[PBE+D3(BJ)] WMoS₂Te₂ (space group P3m1), Bi(Te) (site 1 of 4), sublattice concentration 1/12 (remark: doubtful): net spin moment of the cell = 0.166 μB, largest spin moment on one atom = 0.025 μB
[LDA] ScGaZnO4 (space group R3m): theoretical band gap = 2.52 eV
[PBE] SnSi₂Ge₃ (space group P3m1): lattice constant a = 4.099 Å, lattice constant c = 10.08 Å
[PBE] Ba₂NaOsO₆ (space group Fm3̄m), neutral Va(Ba), 30-atom simulation cell: mean outward shift of the defect site's first shell of neighbours = 0.073 Å, largest shift of a host atom = 0.133 Å
[r2SCAN] WMo₂ (space group I4/mmm): lattice constant a = 3.160 Å, lattice constant c = 9.481 Å, density = 13.18 g/cm³, mean distance to the nearest neighbour = 2.737 Å, shortest distance between two atoms = 2.736 Å
[HSE06@PBE] (112̄0)-oriented α-LiGaO₂ surface (space group R3̄m), 8.7 Å slab: ionization energy = 7.28 eV
[HSE06] (110)-oriented ordered Sc₀.₅In₀.₅N surface (space group P4/mmm), 9.1 Å slab: theoretical band gap = 0.98 eV
[LDA] Nowotny–Juza LiZnP, Mg(Li), sublattice concentration 1/16 (remark: doubtful: it includes the strain energy of another functional's geometry): substitution energy = 1.84 eV
[PET-MAD-S 1.6 (machine-learned potential)] GeSc₂Te₄ (space group I4̄m2): volume = 29.5 Å³/atom
[SevenNet-l3i5 (machine-learned potential)] HfZrTi₂O₈ (space group I4̄): formation energy = -3.22 eV/atom
[PBE] (100)-oriented ordered Sn₀.₅Si₀.₅O₂ surface (space group P4̄2₁m), 9.1 Å slab: ionization energy = 7.39 eV
[PBE] (100)-oriented tetragonal ZrAl₃ surface, 10.0 Å slab: density of states within about 0.2 eV of the Fermi level = 0.411 states/eV per atom
[r2SCAN+D3(BJ)] ordered InSe₀.₈₇₅S₀.₁₂₅ (space group Pm), Cd(In) (site 4 of 8), doped with 12.5% cadmium: lattice constant a = 7.009 Å, lattice constant b = 4.051 Å, lattice constant c = 16.46 Å, mean distance from the doped site to its 4 nearest neighbours = 2.649 Å, change in volume per atom = -0.257 %
[RPBE] Nb₂WCN₂ (space group Amm2): density of states within about 0.4 eV of the Fermi level = 0.170 states/eV per atom
[PET-OMat-S (machine-learned potential)] ordered Zr₀.₄Ti₀.₆N (space group R3̄m), Sn(Ti) (site 1 of 2), sublattice concentration 1/12: substitution energy = 6.34 eV
[PBEsol] BiSbSeTe2 (space group C2/m), sheet, 1 layer: ionization energy = 5.12 eV
[r2SCAN] NiGa₂S₄, 2D sheet: largest spin moment on one atom = 1.395 μB
[SCAN] ordered Ta₀.₂₅Nb₀.₇₅ (space group Fm3̄m): density of states within about 0.4 eV of the Fermi level = 1.337 states/eV per atom
[WC] Be₃LaYAs₄ (space group P6̄m2) (remark: doubtful: the cell and its end members may not have kept one structure): energy of mixing from Be3La2As4 and Be3Y2As4 in the P-6m2 structure = 20.79 meV/atom
[PBEsol] BiSb₃SeTe₅, 2D sheet: lattice constant a = 4.211 Å, lattice constant b = 7.297 Å, height between the outermost atoms = 7.362 Å
[HSE06] SnSb₂Te₄ (space group R3̄m), 2D sheet, thickness of 2 layers: theoretical band gap = 0.66 eV
[r2SCAN+D4] (001)-oriented NaHS surface (space group P2₁/m), 11.6 Å slab (remark: doubtful: it includes the strain energy of another functional's geometry): surface energy = 0.26 J/m2
[PBEsol] (0001)-oriented Ti₃Pb surface (space group P6₃/mmc), 7.1 Å slab: density of states within about 0.2 eV of the Fermi level = 1.996 states/eV per atom
[r2SCAN] lonsdaleite (C) (space group P6₃/mmc), N(C), sublattice concentration 1/72: lattice constant a = 2.508 Å, lattice constant c = 4.164 Å, mean distance from the doped site to its 4 nearest neighbours = 1.596 Å, change in volume per atom = 0.248 %
[rev-vdW-DF2] Pd2Si (space group I4/mmm), neutral Pd vacancy, under +1.5% of biaxial strain in the (001) plane, 24-atom cell, Si-rich (remark: doubtful: it includes the strain energy of another functional's geometry): formation energy = 0.92 eV
[PBE] Ge3Si3N8 (space group R3), B substituting for Si, 1 in 6 (remark: doubtful): net spin moment of the cell = 0.417 μB, largest spin moment on one atom = 0.084 μB
[PBE] delafossite PdCoO2 (space group R-3m), (10-10) surface, 6.6 Å film: mean distance to the nearest neighbour = 1.882 Å, distance between the film's outermost nuclei = 5.843 Å, shortest distance between two atoms = 1.775 Å
[PW91] Zn₆S₄TeSe (space group R3): theoretical band gap = 1.49 eV
[PBE+D3(BJ)] rock-salt KCl (space group Fm-3m), Na substituting for K, 1 in 16: substitution energy = 0.53 eV
[PET-OMAD-S (machine-learned potential)] LiRuGa₂ (space group Fm3̄m): formation energy = -0.34 eV/atom
[LAK] (100)-oriented KCu₃S₂ surface (space group C2/m), 19.8 Å slab: ionization energy = 3.46 eV
[PBEsol] (110)-oriented zinc blende Si₀.₅Sn₀.₅ surface, H-capped slab of thickness 8.5 Å: electron affinity = 3.41 eV